Computed values

Compound, Space group, Case, Method, Remark, Result
Mn at the Σ3 (112)[1-10] symmetric tilt grain boundary in fcc Ir, -, "substituting for Ir, 2.76 solute atoms per nm²", PBEsol + Landauer transport, the same calculation in r2SCAN missed its lab check on pure metals' clean boundaries; what a magnetic solute adds depends strongly on the functional; may not be converged, solute-induced increase in specific grain boundary resistance 0.086 fΩ m²; area-specific resistance 0.648 fΩ m²; average reflection probability R 56.6 %; Landauer conductance per unit area 0.8733 ×10¹⁵ S/m²
clean (110) surface of molybdenum, -, "band of the umbrella of CH3 bonded to C (one mode per cell) at the reacting site after the step Pt(MeCp)Me3 → Pt(MeCp)Me2* + Me*, A_cell = 1.1 nm²", GGA-PBEsol, "such values missed their lab check in r2SCAN+rVV10; other bonds also changed, which the equation doesn't show; the product may have lower forms", vibrational frequency in the harmonic approximation 1324 cm^-1
TaN, P-6m2, interstitial Ga (Ga_i) diffusion, RPBE on r2SCAN geometries, not checked against measurements, "in-plane migration barrier, (001) plane 2.66 eV; upper limit on the migration energy for diffusion in all three dimensions 4.23 eV; dissolution energy of Ga at the rate-limiting saddle point (reference: bulk gallium) 12.64 eV; energy cost of the true interstitial over the most stable form, where it replaces a host atom on its site 1.27 eV; migration barrier for purely interstitial diffusion, without occupying a host lattice site 1.55 eV"
"hydroxylated bixbyite In2O3(111), with 3.4 bridging OH per nm²", -, "N atom (in C9H17N2Zr; bonded to 2 C and Zr, and to In of the surface) of the adsorbed product of the step O-H* + ZrCp(NMe2)3 → O-Zr(C5H5)(NMe2)2* + HNMe2, coverage 0.56 per nm²", HSE06 ΔSCF on r2SCAN+rVV10 geometries, not checked against measurements; the product may have lower forms, "N 1s core-level binding-energy shift relative to N bonded to 2 C and Zr in gaseous ZrCp(NMe2)3, averaged over 3 such atoms 0.00 eV"